First-principles data

Formula	Case	Functional	Remark	Electron work function [eV]
HfSeTe	2D form, at the lattice parameters of WSeTe	GGA-PBEsol	doubtful	4.33
NbSSe	2D form, under an in-plane biaxial strain of +1.5%	DFT-LDA	doubtful	5.96